Calculated properties

LaLuAl4 (R-3m, no. 166) | r²SCAN+rVV10, quasi-harmonic to first order | αV BT (300 K, r²SCAN) 2.66 MPa/K | mode-averaged Gruneisen parameter ⟨γ⟩ at T = 300 K (vdW-corrected r2SCAN) 1.42 | orientationally averaged coefficient of linear thermal expansion α at 300 K from r2SCAN with van der Waals interactions 11.24 ppm/K
CaGeSe2 (Pm) | r²SCAN+rVV10, quasi-harmonic to first order | αV BT (300 K, r²SCAN) 1.53 MPa/K | mode-averaged Grüneisen parameter at 300 K calculated with the r²SCAN functional 0.97
PbSnSe2 (R-3m) | r²SCAN+rVV10, quasi-harmonic to first order | αV BT (300 K, r²SCAN) 4.22 MPa/K | mode-averaged Grüneisen parameter at 300 K calculated with the r²SCAN functional 2.90 | mean linear thermal expansion coefficient at 300 K from r2SCAN 26.2 ppm/K